r2SCAN + SOC gives AsS5Cl (P1) a valence spin splitting of 47 meV, a conduction spin splitting of 13 meV and a conduction spin splitting coefficient α of 0.10 eV Å.
r2SCAN + SOC gives C11H8IN3O2 (P-1) a valence spin splitting of 0.00 meV, a valence spin splitting coefficient α of 0.00 eV Å, a conduction spin splitting of 0.00 meV and a conduction spin splitting coefficient α of 0.00 eV Å.
r2SCAN + SOC predicts that C14H16Cl2N4O4 (C2/c) has a valence spin splitting of 0.00 meV, a valence spin splitting coefficient α of 0.00 eV Å, a conduction spin splitting of 0.00 meV and a conduction spin splitting coefficient α of 0.00 eV Å.
r2SCAN + SOC gives Ca2SiTe4 (Pnma) a valence spin splitting of 0.00 meV, a valence spin splitting coefficient α of 0.00 eV Å, a conduction spin splitting of 0.00 meV and a conduction spin splitting coefficient α of 0.00 eV Å.
r2SCAN + SOC gives Sr2Ca2P2O (I4/mmm) a valence spin splitting of 0.00 meV, a valence spin splitting coefficient α of 0.00 eV Å, a conduction spin splitting of 0.00 meV and a conduction spin splitting coefficient α of 0.00 eV Å.
r2SCAN + SOC predicts that Hg2Mo2TeO9 (P2_1/c) has a valence spin splitting of 0.00 meV, a valence spin splitting coefficient α of 0.00 eV Å, a conduction spin splitting of 0.00 meV and a conduction spin splitting coefficient α of 0.00 eV Å.
r2SCAN + SOC gives C14H8N2 (C2/c) a valence spin splitting of 0.00 meV, a valence spin splitting coefficient α of 0.00 eV Å, a conduction spin splitting of 0.00 meV and a conduction spin splitting coefficient α of 0.00 eV Å.
r2SCAN + SOC predicts that Rb2ZnSn intermetallic (Cmcm) has a valence spin splitting of 0.00 meV, a valence spin splitting coefficient α of 0.00 eV Å, a conduction spin splitting of 0.00 meV and a conduction spin splitting coefficient α of 0.00 eV Å.
r2SCAN + SOC predicts that CsTlO2 (R-3m) has a valence spin splitting of 0.00 meV, a valence spin splitting coefficient α of 0.00 eV Å, a conduction spin splitting of 0.00 meV and a conduction spin splitting coefficient α of 0.00 eV Å.
r2SCAN + SOC predicts that PbAt2 (P6_3mc) has a valence spin splitting of 5 meV, a valence spin splitting coefficient α of 0.33 eV Å, a conduction spin splitting of 3 meV and a conduction spin splitting coefficient α of 0.34 eV Å.
r2SCAN + SOC predicts that CaAuScTe3 (Cmcm) has a valence spin splitting of 0.00 meV, a valence spin splitting coefficient α of 0.00 eV Å, a conduction spin splitting of 0.00 meV and a conduction spin splitting coefficient α of 0.00 eV Å.
r2SCAN + SOC gives CsK3Tl2Cl6 (C2/m) a valence spin splitting of 0.00 meV, a valence spin splitting coefficient α of 0.00 eV Å, a conduction spin splitting of 0.00 meV and a conduction spin splitting coefficient α of 0.00 eV Å.
r2SCAN + SOC predicts that SrZnOSe (P63mc) has a valence spin splitting of 0.00 meV, a conduction spin splitting of 1 meV and a conduction spin splitting coefficient α of 0.13 eV Å.
r2SCAN + SOC predicts that the thallium indium fluoride TlInF6 (P-31c) has a valence spin splitting of 0.00 meV, a valence spin splitting coefficient α of 0.00 eV Å, a conduction spin splitting of 0.00 meV and a conduction spin splitting coefficient α of 0.00 eV Å.
r2SCAN + SOC predicts that C5H9NO6P2S (P-1) has a valence spin splitting of 0.00 meV, a valence spin splitting coefficient α of 0.00 eV Å, a conduction spin splitting of 0.00 meV and a conduction spin splitting coefficient α of 0.00 eV Å.
r2SCAN + SOC gives cotunnite-type calcium hydride (Pnma) a valence spin splitting of 0.00 meV, a valence spin splitting coefficient α of 0.00 eV Å, a conduction spin splitting of 0.00 meV and a conduction spin splitting coefficient α of 0.00 eV Å.
r2SCAN + SOC predicts that KNa2BS3 (Pmmn) has a valence spin splitting of 0.00 meV, a valence spin splitting coefficient α of 0.00 eV Å, a conduction spin splitting of 0.00 meV and a conduction spin splitting coefficient α of 0.00 eV Å.
r2SCAN + SOC gives thallium calcium bromide (TlCaBr3) (Cmcm) a valence spin splitting of 0.00 meV, a valence spin splitting coefficient α of 0.00 eV Å, a conduction spin splitting of 0.00 meV and a conduction spin splitting coefficient α of 0.00 eV Å.
r2SCAN + SOC gives Li2Ge3Br8 (C2/m) a valence spin splitting of 0.00 meV, a valence spin splitting coefficient α of 0.00 eV Å, a conduction spin splitting of 0.00 meV and a conduction spin splitting coefficient α of 0.00 eV Å.
r2SCAN + SOC predicts that C18H16FNO (P21) has a valence spin splitting of 0.00 meV and a conduction spin splitting of 0.00 meV.
r2SCAN + SOC predicts that K3AsBr6 (P2_1/c) has a valence spin splitting of 0.00 meV, a valence spin splitting coefficient α of 0.00 eV Å, a conduction spin splitting of 0.00 meV and a conduction spin splitting coefficient α of 0.00 eV Å.
r2SCAN + SOC gives Bi2TeSe2 (R3m) a valence spin splitting of 120 meV, a valence spin splitting coefficient α of 1.8 eV Å, a conduction spin splitting of 180 meV and a conduction spin splitting coefficient α of 2.9 eV Å.
r2SCAN + SOC gives lanthanum indate (LaInO3) (R-3c) a valence spin splitting of 0.00 meV, a valence spin splitting coefficient α of 0.00 eV Å, a conduction spin splitting of 0.00 meV and a conduction spin splitting coefficient α of 0.00 eV Å.
r2SCAN + SOC predicts that C7H13IO5 (C2) has a valence spin splitting of 39 meV, a valence spin splitting coefficient α of 0.19 eV Å and a conduction spin splitting of 25 meV.